oxygen vacancy (V_O) in low-density amorphous InGaZnO$_{4}$ (ρ = 5.24 g/cm³), mean over O sites bonded to 1 Ga + 3 Zn; DFT-r2SCAN (remark: a learned potential made the glass; not checked against measurements); ΔE relative to the O-site average, q = +2 0.08 eV